Formula	Symmetry	Case	Theory	Remark	Result
trigonal ordered Cd0.875Hg0.125S0.25Se0.75	P3m1, trigonal	neutral Hg-on-S antisite defect (HgS) (next to 3 Cd and 1 Hg), 32-atom cell	r²SCAN	-	calculated widest DOS gap near the Fermi level EF 1.231 eV; calculated occupied-unoccupied gap 0.000 eV
orthorhombic Ba2HgSbBi	Cmc21, orthorhombic	-	GGA-PBEsol	-	incompressibility 30 GPa
orthorhombic Ge2Te2S	Cmc21, orthorhombic	(100) surface plane, 5.8 Å film	GGA-PBEsol	-	E_surf 0.4 J/m²
cubic Ba2LaRuO6	Fm-3m, cubic	-	HSE	not the ground state; doubtful: it includes the strain energy of another functional's geometry	heat of formation -2.5 eV/atom